## amorphous Ga-Zn-O with Ga:Zn = 1:2, Zn atom (neighbours O at 1.82, 1.84 and 1.97 Å; nearest metal Zn at 2.75 Å; 2.13 Å from the defect) at an O vacancy (charge +2; the missing O was bonded to 2 Ga and 2 Zn; nearest metals Zn at 2.1 Å, Ga at 2.5 Å, Ga at 2.6 Å, Ga at 2.6 Å and Zn at 2.7 Å)
HSE06 on r2SCAN geometries results
remark: such values missed their lab check; a learned potential made the glass
⁶⁷Zn quadrupolar coupling constant C_Q: 53.6 MHz
electric field gradient asymmetry parameter: 0.63

## amorphous In-Zn oxide (In:Zn = 1:3), Zn atom (bonded to 4 O at 1.95 to 2.01 Å) (the higher in coupling of 2 such), defect-free, quenched sample 5
r2SCAN with semicore states results
remark: such values missed their lab check; a learned potential made the glass
⁶⁷Zn quadrupolar coupling constant C_Q: 17.9 MHz

## amorphous Ga-Zn oxide (Ga:Zn = 1:5), Zn atom (neighbours O at 1.90, 1.95 and 2.09 Å; H at 1.64 Å; nearest metal Zn at 2.92 Å; 1.64 Å from the defect) at an O vacancy holding one H (charge +1; as H on metal; the missing O was bonded to 5 Zn; nearest metals Zn at 1.9 Å, Zn at 2.3 Å, Zn at 2.3 Å, Zn at 2.4 Å and Zn at 2.7 Å)
LAK on r2SCAN geometries results
remark: such values missed their lab check; a learned potential made the glass
⁶⁷Zn quadrupolar coupling constant C_Q: 26.6 MHz
electric field gradient asymmetry parameter: 0.31

## amorphous In-Zn-O with In:Zn = 1:2, Zn atom (bonded to 4 O at 1.92 to 2.05 Å) (the higher in coupling of 2 such), defect-free, melt-quenched sample 5
LAK on r2SCAN geometries results
remark: such values missed their lab check; a learned potential made the glass
⁶⁷Zn quadrupolar coupling constant C_Q: 42.7 MHz

## amorphous In-Zn oxide (In:Zn = 1:5), Zn atom (bonded to 4 O; 3.52 Å from the defect) at interstitial H (charge -1; as H on metal; nearest metals In at 1.8 Å, Zn at 2.7 Å, In at 2.8 Å, Zn at 2.9 Å and Zn at 2.9 Å)
HSE06 on r2SCAN geometries results
remark: such values missed their lab check; a learned potential made the glass; usually not the lowest form at this charge; includes a lasting rearrangement of the glass
⁶⁷Zn quadrupolar coupling constant C_Q: 14.2 MHz

## amorphous oxide with a metal composition of In:Ga:Zn = 2:1:3, Zn atom (bonded to 4 O; 3.88 Å from the defect) at interstitial H (charge -1; as H on metal; nearest metals Zn at 1.7 Å, Zn at 1.7 Å, Zn at 2.5 Å, Zn at 2.7 Å and In at 3.0 Å)
HSE06 on r2SCAN geometries results
remark: such values missed their lab check; a learned potential made the glass; usually not the lowest form at this charge; includes a lasting rearrangement of the glass
⁶⁷Zn quadrupolar coupling constant C_Q: 20.5 MHz

## amorphous In-Zn-O with In:Zn = 1:1, Zn atom (bonded to 4 O; 2.89 Å from the defect) at interstitial H (charge -1; as H on metal; nearest metals In at 1.8 Å, In at 1.9 Å, Zn at 2.9 Å, Zn at 3.0 Å and Zn at 3.2 Å)
HSE06 on r2SCAN geometries results
remark: such values missed their lab check; a learned potential made the glass; usually not the lowest form at this charge
⁶⁷Zn quadrupolar coupling constant C_Q: 24.9 MHz

## amorphous Ga-Zn-O with Ga:Zn = 2:1, Zn atom (bonded to 4 O; 3.71 Å from the defect) at an O vacancy (charge +2; the missing O was bonded to 2 Ga and 1 Zn; nearest metals Zn at 2.6 Å, Zn at 3.0 Å, Ga at 3.1 Å, Ga at 3.2 Å and Ga at 3.6 Å)
r2SCAN results
remark: such values missed their lab check; a learned potential made the glass; the sign means little, as η is near 1
⁶⁷Zn quadrupolar coupling constant C_Q: -12.1 MHz
electric field gradient asymmetry parameter: 0.91

## amorphous Ga-Zn-O with Ga:Zn = 1:1, Zn atom (bonded to 4 O; 3.76 Å from the defect) at interstitial H (charge +1; as a hydroxyl; nearest metals Zn at 2.5 Å, Ga at 2.5 Å, Zn at 2.5 Å, Zn at 2.6 Å and Ga at 2.8 Å)
r2SCAN results
remark: such values missed their lab check; a learned potential made the glass; includes a lasting rearrangement of the glass
⁶⁷Zn quadrupolar coupling constant C_Q: -17.8 MHz
electric field gradient asymmetry parameter: 0.38